Calculated properties

Compound	Case	Functional	Remark	Result
a free-standing (001) film of 6 cation layers cut from polar orthorhombic (Pca21) HfO2	polar axis c, 1×2 cell, with 3 × (OH⁻ added on the positive face and H⁺ added on the negative face) per 52 Å² cell	HSE06 on r²SCAN+rVV10 geometries	this method missed its lab check; sensitive to the arrangement of H; the k-mesh can miss a band edge	ionization energy (IE) from the bulk VBM at the face with positive polarization charge 8.23 eV; ionisation potential from the bulk valence band maximum at the negatively polarised face 7.43 eV
freestanding Hf₀.₅Zr₀.₅O₂ membrane with (110) faces and 4 cation layers, derived from the tetragonal P42/nmc polymorph	indexed on a 3.6 × 3.6 × 5.2 Å cell, Hf and Zr in alternate planes, in-plane lattice relaxed, with areas as cut, bare, held to its symmetry	HSE06 on r²SCAN+rVV10 geometries	this method missed its lab check; keeps its phase only while its symmetry is held; the k-mesh can miss a band edge	depth of the bulk valence band maximum below the average of the two surface vacuum levels 9.11 eV
nonpolar o-phase (Pbcn) ZrO₂ (010) film with 2 layers of metal ions and vacuum on both sides	hkl relative to a 5.0 Å × 5.6 Å × 5.2 Å cell, unpassivated	one-shot HSE06 on r²SCAN+rVV10 orbitals and geometries	not checked against measurements; the Pbcn crystal isn't quite a minimum; the film left that phase as it relaxed, and what it became depends on the search; the k-mesh can miss a band edge	IP (average of both sides) 8.35 eV; electron affinity averaged over both surfaces 2.88 eV; calculated band gap E_g (counting any surface states) 5.46 eV